{"compound": "amorphous In-Ga-Zn oxide (In:Ga:Zn = 10:1:1)", "system": "In atom (bonded to 5 O at 2.05 to 2.23 Å), defect-free, quenched sample 6", "method": "HSE06 on r²SCAN geometries", "remark": "such values missed their lab check, which had only other elements; a learned potential made the glass", "C_Q(¹¹⁵In) [MHz]": 345}
{"compound": "a-InGaZnO (In:Ga:Zn = 3:2:1)", "system": "In atom (bonded to 6 O at 2.09 to 2.43 Å), quenched sample no. 5, free of defects", "method": "r²SCAN", "remark": "such values missed their lab check, which had only other elements; a learned potential made the glass", "C_Q(¹¹⁵In) [MHz]": 209, "quadrupolar asymmetry": 0.82}
{"compound": "In-Zn-O in the amorphous phase (In:Zn at. ratio 1:1)", "system": "In atom (bonded to 5 O at 2.07 to 2.40 Å), quenched sample no. 6, free of defects", "method": "r²SCAN", "remark": "such values missed their lab check, which had only other elements; a learned potential made the glass", "C_Q(¹¹⁵In) [MHz]": 325, "quadrupolar asymmetry": 0.38}
{"compound": "In-Ga-O in the amorphous phase (In:Ga at. ratio 2:1)", "system": "In atom (with a share of the trapped electrons; neighbours O at 2.10, 2.15, 2.24 and 2.41 Å; nearest metal In at 2.81 Å; 2.6 Å from the defect) at interstitial H (charge -1; as a hydroxyl; nearest metals Ga at 2.4 Å, In at 2.5 Å, In at 2.6 Å, In at 2.6 Å and In at 2.9 Å)", "method": "HSE06 on r²SCAN geometries", "remark": "such values missed their lab check, which had only other elements; a learned potential made the glass; it may ionize in a larger cell; metals trap two of the electrons, and in HSE06 such forms are almost never as stable as charge +1", "C_Q(¹¹⁵In) [MHz]": -346, "quadrupolar asymmetry": 0.62}
{"compound": "amorphous In-Ga-Zn oxide (In:Ga:Zn = 2:3:1)", "system": "In atom (bonded to 5 O; 3.96 Å from the defect) at an O vacancy (charge 0; the missing O was bonded to 1 In and 2 Ga; nearest metals Ga at 1.6 Å, Ga at 1.6 Å, In at 2.3 Å, Ga at 3.5 Å and Ga at 3.8 Å)", "method": "r²SCAN", "remark": "such values missed their lab check, which had only other elements; a learned potential made the glass", "C_Q(¹¹⁵In) [MHz]": -306, "quadrupolar asymmetry": 0.52}
{"compound": "In-Ga-O in the amorphous phase (In:Ga at. ratio 1:5)", "system": "In atom (bonded to 6 O; 3.65 Å from the defect) at an O vacancy (charge 0; the missing O was bonded to 3 Ga; nearest metals Ga at 1.5 Å, Ga at 1.8 Å, Ga at 2.4 Å, Ga at 2.9 Å and In at 3.6 Å)", "method": "r²SCAN", "remark": "such values missed their lab check, which had only other elements; a learned potential made the glass", "C_Q(¹¹⁵In) [MHz]": -124, "quadrupolar asymmetry": 0.62}
{"compound": "a-InGaZnO (In:Ga:Zn = 4:1:1)", "system": "In atom (bonded to 6 O; 3.75 Å from the defect) at interstitial H (charge -1; as H on metal; nearest metals In at 1.8 Å, In at 3.1 Å, In at 3.4 Å, In at 3.5 Å and In at 3.5 Å)", "method": "r²SCAN", "remark": "such values missed their lab check, which had only other elements; a learned potential made the glass; usually not the lowest form at this charge", "C_Q(¹¹⁵In) [MHz]": -124, "quadrupolar asymmetry": 0.68}
{"compound": "a-InGaZnO (In:Ga:Zn = 1:4:1)", "system": "In atom (bonded to 6 O; 2.80 Å from the defect) at interstitial H (charge -1; as a hydroxyl; nearest metals Ga at 2.3 Å, Zn at 2.6 Å, Ga at 2.6 Å, In at 2.8 Å and Zn at 2.9 Å)", "method": "r²SCAN", "remark": "such values missed their lab check, which had only other elements; a learned potential made the glass; metals trap two of the electrons, and in HSE06 such forms are almost never as stable as charge +1; includes a lasting rearrangement of the glass", "C_Q(¹¹⁵In) [MHz]": -197, "quadrupolar asymmetry": 0.80}
{"compound": "a-InGaZnO (In:Ga:Zn = 2:1:2)", "system": "In atom (bonded to 5 O; to 6 O without the defect; 2.44 Å from the defect) at an O vacancy (charge +2; the missing O was bonded to 2 In and 1 Ga; nearest metals Ga at 2.0 Å, In at 2.4 Å, In at 2.4 Å, Zn at 3.1 Å and Ga at 3.3 Å)", "method": "r²SCAN", "remark": "such values missed their lab check, which had only other elements; a learned potential made the glass", "C_Q(¹¹⁵In) [MHz]": -254, "quadrupolar asymmetry": 0.40}
{"compound": "amorphous In-Ga-Zn oxide (In:Ga:Zn = 3:1:1)", "system": "In atom (bonded to 5 O; 3.53 Å from the defect) at an O vacancy (charge +2; the missing O was bonded to 3 In and 1 Zn; nearest metals In at 2.5 Å, In at 2.6 Å, Zn at 2.7 Å, In at 2.9 Å and In at 3.4 Å)", "method": "r²SCAN", "remark": "such values missed their lab check, which had only other elements; a learned potential made the glass", "C_Q(¹¹⁵In) [MHz]": 113, "quadrupolar asymmetry": 0.73}
{"compound": "In-Zn-O in the amorphous phase (In:Zn at. ratio 1:2)", "system": "In atom (neighbours O at 2.08, 2.14, 2.15 and 2.18 Å; H at 1.87 Å; nearest metal In at 3.10 Å; 1.87 Å from the defect) at an O vacancy holding two H (charge 0; as two H on metals; the missing O was bonded to 2 In and 2 Zn; nearest metals In at 2.1 Å, Zn at 2.2 Å, Zn at 2.4 Å, In at 2.8 Å and Zn at 3.0 Å)", "method": "LAK on r²SCAN geometries", "remark": "such values missed their lab check, which had only other elements; a learned potential made the glass; includes a lasting rearrangement of the glass", "C_Q(¹¹⁵In) [MHz]": 259, "quadrupolar asymmetry": 0.21}
{"compound": "In-Zn-O in the amorphous phase (In:Zn at. ratio 1:3)", "system": "In atom (bonded to 6 O at 2.10 to 2.36 Å), quenched sample no. 7, free of defects", "method": "r²SCAN", "remark": "such values missed their lab check, which had only other elements; a learned potential made the glass", "C_Q(¹¹⁵In) [MHz]": -178, "quadrupolar asymmetry": 0.62}
{"compound": "amorphous In-Ga oxide (In:Ga = 3:1)", "system": "In atom (bonded to 6 O; 3.76 Å from the defect) at an O vacancy (charge 0; the missing O was bonded to 2 In and 1 Ga; nearest metals In at 1.6 Å, Ga at 1.6 Å, In at 2.3 Å, In at 3.2 Å and Ga at 3.5 Å)", "method": "LAK on r²SCAN geometries", "remark": "such values missed their lab check, which had only other elements; a learned potential made the glass", "C_Q(¹¹⁵In) [MHz]": -138}
{"compound": "a-InGaZnO (In:Ga:Zn = 1:3:6)", "system": "In atom (with a share of the trapped electrons; neighbours O at 2.12, 2.42 and 2.55 Å; H at 1.90 Å; nearest metal Ga at 2.74 Å; 1.69 Å from the defect) at an O vacancy with one H 2.4 Å away (charge -1; as H on metal; the missing O was bonded to 2 In, 1 Ga and 1 Zn; the metals nearest to the vacant site are In at 1.7 Å, Ga at 1.9 Å, Zn at 2.3 Å, In at 2.6 Å and Zn at 3.4 Å)", "method": "HSE06 on r²SCAN geometries", "remark": "such values missed their lab check, which had only other elements; a learned potential made the glass; it may ionize in a larger cell; metals trap two of the electrons, and in HSE06 such forms are almost never as stable as charge +1; the sign means little, as η is near 1", "C_Q(¹¹⁵In) [MHz]": -355, "quadrupolar asymmetry": 0.89}
{"compound": "amorphous In-Zn oxide (In:Zn = 5:1)", "system": "In atom (bonded to 5 O; to 6 O without the defect; 2.49 Å from the defect) at interstitial H (charge -1; as a hydroxyl; nearest metals Zn at 2.2 Å, In at 2.4 Å, In at 2.5 Å, In at 2.7 Å and In at 3.1 Å)", "method": "HSE06 on r²SCAN geometries", "remark": "such values missed their lab check, which had only other elements; a learned potential made the glass; the structure isn't a minimum in HSE06; it may ionize in a larger cell; metals trap two of the electrons, and in HSE06 such forms are almost never as stable as charge +1; includes a lasting rearrangement of the glass", "C_Q(¹¹⁵In) [MHz]": 149}
{"compound": "amorphous In-Ga oxide (In:Ga = 1:2)", "system": "In atom (bonded to 5 O; 2.89 Å from the defect) at an O vacancy (charge 0; the missing O was bonded to 2 In and 1 Ga; nearest metals Ga at 1.6 Å, In at 1.7 Å, In at 2.7 Å, In at 2.9 Å and Ga at 3.4 Å)", "method": "r²SCAN", "remark": "such values missed their lab check, which had only other elements; a learned potential made the glass", "C_Q(¹¹⁵In) [MHz]": 194, "quadrupolar asymmetry": 0.86}